* interfacial B in the Rh(111)/N-TaN(0001) coincidence interface (N-terminated TaN, WC structure type), minimum-energy site, areal solute density 1/1.00 nm⁻², commensurate 16:13 surface cells, θ = 13.9°, ε(TaN) = 1.5%, 1.5%: r²SCAN (remark: an idealized interface, with no sites tried inside the TaN) nearest Rh neighbor distance of the B solute 2.03 Å, q_Bader of the B solute 0.34 e, B solute Voronoi volume 8.4 Å³
* fcc Rh Σ7 (321)[-111] symmetrical tilt boundary containing B, ground-state solute position, one solute per 0.81 nm² of boundary: r²SCAN nearest Rh neighbor distance of the B solute 2.14 Å, q_Bader of the B solute 0.13 e, B solute Voronoi volume 9.8 Å³